Simulation summary

SnMoS4 (space group No. 187), indium-for-tin substitution, 1 of 4 replaced
functional: PBE+D3(BJ)
theoretical occupied-unoccupied gap: 0.000 eV

CuPt-ordered Ga2PAs, neutral vacant phosphorus site, 28-atom supercell
functional: revPBE
theoretical occupied-unoccupied gap: 0.000 eV

Ba2MnO3 (space group No. 15), gallium-for-manganese substitution, 1 of 4 replaced
functional: HSE06
remark: not the ground state
theoretical occupied-unoccupied gap: 0.772 eV
total spin magnetic moment of the cell: 14 μ_B
maximum site-projected spin moment: 3.888 μ_B

GeSSe (space group No. 156), neutral vacant sulfur site (site 2 of 2), 24-atom supercell
functional: HSEsol
remark: doubtful: the moment doesn't fit the electron count, so bands are partly filled on this k-mesh
theoretical occupied-unoccupied gap: 0.000 eV
total spin magnetic moment of the cell: 0.992 μ_B
maximum site-projected spin moment: 0.106 μ_B

InGa4AlSb6 (space group No. 156), neutral antimony antisite on the gallium site (site 4 of 4), 36-atom supercell
functional: PBE
theoretical occupied-unoccupied gap: 0.000 eV

CdZn5O6 (space group P3m1), S substituting for O (site 4 of 6), 1 in 24
functional: PBE
theoretical occupied-unoccupied gap: 0.100 eV

In2GaN3 (space group No. 156), neutral vacant indium site (site 3 of 4), 36-atom supercell
functional: rSCAN
theoretical occupied-unoccupied gap: 0.000 eV

Sn2GeSeTe2 (space group P3m1), Bi substituting for Sn (3-fold site), 1 in 8
functional: PBEsol
theoretical occupied-unoccupied gap: 0.000 eV